DFT results

[r²SCAN] BaCaCd2Ag2 (space group P-3m1): ΔHf = -0.33 eV atom⁻¹
[GGA-PBEsol] monoclinic Rb2Cs2ThO4 (rubidium cesium thorium oxide) (space group C2/m) (remark: doubtful): direction-averaged hole mass mh (harmonic mean) = 2.244 mₑ
[r²SCAN] AgPtCu4 (space group F-43m): mean atomic volume = 13.0 A^3/atom
[HSE] tetragonal intermetallic MoRu2RhAl2 (space group P4mm): theoretical energy band gap = 0.00 eV
[r²SCAN] orthorhombic Rh3PtB4 (rhodium platinum boride) (space group C222): mean atomic volume = 13.1 A^3/atom
[PBEsol on HSE06 bands + spin-orbit coupling] tetragonal AlB2N3 (space group I-4m2): electron mobility averaged over all directions at 300 K = 578.5 cm²/(V s), electron mobility (⊥ c, 300 K) = 535.3 cm²/(V s), electron mobility μe in the c direction at 300 K = 664.7 cm²/(V s), one-third of the trace of the hole mobility tensor at 300 K = 88.21 cm²/(V s), μh (⊥ c, 300 K) = 95.24 cm²/(V s), 300 K hole mobility along the crystallographic c axis = 74.17 cm²/(V s)
[HSE] Cu2CdSnS2Se2 (space group C2): theoretical direct band gap = 0.952 eV
[GGA-PBEsol] orthorhombic TiNbCSi (space group Pmm2): electronic density of states near the Fermi level (within about 0.2 eV) = 0.621 states/eV per atom, shear modulus (VRH average) = 61.47 GPa, Hill-averaged Young's modulus = 165.0 GPa, ν_VRH = 0.342, longitudinal acoustic velocity (polycrystalline average) = 6.835 km s⁻¹, shear sound speed (polycrystalline) = 3.346 km s⁻¹
[r²SCAN] cubic double perovskite strontium aluminum niobate, +0.8% uniaxial strain along [110]: theoretical direct band gap = 3.460 eV
[evGW0@r2SCAN] orthorhombic B3N2P (space group Imm2), +1.2% biaxial strain in the (100) plane: theoretical energy band gap = 1.72 eV
[TASK] wurtzite-derived beryllium silicon nitride: theoretical energy band gap = 6.56 eV
[PET-OMat-S+D3(BJ) (machine-learned potential)] wurtzite magnesium selenide (space group P63mc), +2.25% uniaxial strain along [1-100]: lowest Γ-point phonon frequency excluding acoustic modes (imaginary reported as negative) = 53.40 1/cm